Calculated properties

compound	space group	theory	E_f [eV per atom]
PbLu3Bi8Sc4Te24	R3m	r2SCAN+rVV10	-0.8
BaBiO2(NO3)	Cm	r2SCAN	-1.5